Calculated properties

Compound & Symmetry & System & Method & Remark & Substitution energy [eV] \\
\hline
pilsenite (Bi4Te3) & R-3m & Ti substituting for Bi (3-fold site), 1 in 16 & AM05 & doubtful: it includes the strain energy of another functional's geometry & 1.31 \\
1T-ZrTe2 & P-3m1 & Sc substituting for Zr, 1 in 9 & OFR2 & doubtful: it includes the strain energy of another functional's geometry & -0.33 \\
Mn5Si3-type Y$_5$Si$_3$ & - & Cd-on-Si substitution, substituted fraction x = 1/18 & HSE06 & - & 1.97 \\
Cr3 Ga1 Mn2 S8 & R$\bar{3}$m & Cu-on-Mn substitution, substituted fraction x = 1/4 & GAM & doubtful: it includes the strain energy of another functional's geometry & 1.76 \\
As3 Ga7 P3 Sb1 & R3m & Al-on-Ga substitution (site 5 of 7), substituted fraction x = 1/21 & LDA & doubtful: it includes the strain energy of another functional's geometry & -0.39 \\
Ca2 Pd2 Si1 & Fdd2 & Sc-on-Ca substitution, substituted fraction x = 1/12 & r²SCAN & - & 0.42 \\
As4 Ga3 In3 Sb2 & Pmm2 & Si-on-Sb substitution (next to 4 In), substituted fraction x = 1/4 & PBEsol & - & 0.71 \\
Al1 C1 Ta1 Ti1 & P$\bar{6}$m2 & N-on-C substitution, substituted fraction x = 1/8 & HSE06 & - & -1.03 \\
VCoPtPd & I-4m2 & Ir substituting for Co, 1 in 8 & PBEsol & doubtful & -0.23 \\
Au2 Bi1 Sn1 & P$\bar{6}$m2 & Pb-on-Bi substitution, substituted fraction x = 1/8 & r2SCAN+SOC & doubtful: it includes the strain energy of another functional's geometry & -0.11 \\
hexagonal MnCoGe & P63/mmc & Zn substituting for Mn, 1 in 12 & r²SCAN & - & 1.07 \\
MnRu2Sb & Fm-3m & Fe substituting for Mn, 1 in 8 & HSE06 & - & -0.15 \\
Ti2Cu3Al & P63/mmc & Sn substituting for Al, 1 in 6 & r²SCAN & - & 0.52 \\
CaF2-type NiSi$_2$ & - & Cd-on-Si substitution, substituted fraction x = 1/32 & PBEsol & doubtful & 0.69 \\
MgAl2O4 & Cmcm & Sb substituting for Mg, 1 in 10 & r2SCAN+D3(BJ)-ATM & - & 9.61 \\
Cd2 Cs1 Rb1 Sb2 & P$\bar{3}$m1 & Bi-on-Sb substitution, substituted fraction x = 1/8 & PBEsol & - & 0.27 \\